DFT results

Calculations on an H atom (neighbours Zn at 1.69 Å (which has 3 O), In at 1.92 Å (5 O); nearest O at 2.84 and 2.90 Å) at an O vacancy holding one H (charge +1; as H on metal; the missing O was bonded to 1 In, 1 Ga and 2 Zn; nearest metals Zn at 1.6 Å, In at 2.2 Å, Zn at 2.6 Å, Ga at 3.1 Å and In at 3.4 Å) in amorphous InGaZnO4 (cooled at 270 K/ps) with DFT-r2SCAN (remark: such values missed their lab check, which had only other elements; a learned potential made the glass; includes a lasting rearrangement of the glass) yield a C_Q(²H) of 0.058 MHz and a quadrupolar asymmetry of 0.25.